Calculations on Sc5CuSe6S2 (R3m) with mBEEF (remark: doubtful: it includes the strain energy of another functional's geometry) yield a mixing energy relative to Sc5CuS8 and Sc5CuSe8 in the F-43m structure of 5.211 meV per atom.